Calculated properties

Compound  Space group  Method  Result
ULa$_{2}$Tl$_{3}$S$_{6}$  C2/m, No. 12  r²SCAN+rVV10  atomic volume 28.3 Å³ per atom
FrTlCl3  Fm-3m  r²SCAN + SOC  r2SCAN+SOC band gap 1.10 eV
manganese cordierite Al$_{4}$Mn$_{2}$Si$_{5}$O$_{18}$  -  r²SCAN+U  K/G 2.74; longitudinal elastic wave velocity (v$_{l}$) 8.66 km/s; transverse wave speed c$_{T}$ 4.29 km/s; v$_{m}$ 4.81 km/s; Debye temperature 597 K; κ$_{L}$,min 1.7 W m⁻¹ K⁻¹
ReK$_{2}$Br$_{2}$Cl$_{4}$  C2/m, No. 12  r²SCAN+rVV10 shifted to the HSE06 gap  refractive index for 589 nm light polarised parallel to the b-axis 1.93; index of refraction at 589 nm for light polarized 7° from the c-axis 1.93; refractive index at 589 nm for light polarized almost perpendicular to the bc plane 2.03